Simulation summary

InBSb2 [P-4m2], +1% uniaxial strain along [100] by vdW-DF-cx -> electronic density of states near the Fermi level (within about 0.2 eV) 0.110 states/eV per atom, strain-induced change in total energy 0.489 meV/atom, uniaxial stress (+ tensile, − compressive) 0.609 GPa
Y$_2$LuAlO [No. 123], pressure: 15 GPa by HSE06 -> lowest zone-centre optic mode frequency (negative when imaginary) 138.6 1/cm
SrS2 [C2/c] by PBEsol -> highest Γ-point phonon frequency of the simulation cell 425.9 1/cm
GaAs$_2$ [No. 205] by PBEsol -> calculated energy band gap 0.00 eV
Mg2ZnN2 [I4/mmm], at 16 GPa by PBEsol (remark: without LO-TO splitting) -> highest optical phonon frequency at Γ 784 1/cm
Ta$_4$Al$_2$CN [No. 164] by vdW-DF3-opt1 (remark: doubtful: it includes the strain energy of another functional's geometry) -> enthalpy of formation -0.67 eV/atom
Rb$_3$Ag$_3$Sb$_2$ [No. 166] by rev-vdW-DF2 -> conduction-band effective mass 0.30 m₀
Ba2RuGaO6 [Fm-3m] by HSE06 (remark: not the ground state) -> maximum site-projected spin moment 1.787 μB
Nb$_3$CN$_2$ [No. 46] by PBEsol -> Θ$_D$ (elastic) 673.8 K
W$_2$IrRu [No. 123] by r2SCAN -> ρλ figure of merit for basal-plane transport 5.058 10⁻¹⁶ Ω m², ρλ along the c-axis 10.87 10⁻¹⁶ Ω m²
CsCl-type CoAl, [110]–[001] shear strain: +3.6% by vdW-DF-cx (remark: without LO-TO splitting) -> highest optical phonon frequency at Γ 366 1/cm
Nb$_4$Cr [No. 87] by r2SCAN -> electronic density of states near the Fermi level (within about 0.2 eV) 1.224 states/eV per atom, Hill shear modulus 13.65 GPa, isotropic Young's modulus in the Voigt–Reuss–Hill (VRH) scheme 39.97 GPa, single-crystal elastic constant C11 217.5 GPa, single-crystal elastic constant C12 170.7 GPa, single-crystal elastic constant C13 155.2 GPa
YGaCO [No. 186] by r2SCAN -> calculated energy band gap 1.95 eV
CdCo$_3$O$_4$ [No. 115] by MS1 (remark: not the ground state) -> atomic volume 13.1 Å³/atom
TiIrPtAu [No. 47] by HSE06 -> atomic volume 15.1 Å³/atom
Ni$_3$InSn$_2$ [No. 191], (0001) biaxial strain, ε = -1.5% by HSE06 (remark: without LO-TO splitting) -> highest optical phonon frequency at Γ 271 1/cm